According to r2SCAN on HSE06 geometries, Ag on Ga's site in zinc-blende GaAs (space group F-43m) (charge -1, spin 1/2, about C1 symmetry, nucleus: As with 3 Ga at 2.42 to 2.44 Å and 1 Ag at 2.55 Å, with the most spin) (remark: sensitive to the k-mesh; rough, as it's sensitive to the k-mesh) has an eQV_zz/h at the ⁷⁵As nucleus of 27.1 MHz. At the r2SCAN on HSE06 geometries level, the As_C-C_i complex in diamond (C) (charge 0, spin 1/2, about Cs symmetry, nucleus: As with 5 C at 1.79 to 2.01 Å, part of the defect, 2.41 Å from the atom with the most spin) (remark: its atoms moved far from the named sites) shows an eQV_zz/h at the ⁷⁵As nucleus of -35.4 MHz and an integrated spin magnetization in the atom's Voronoi volume of 0.004 electrons.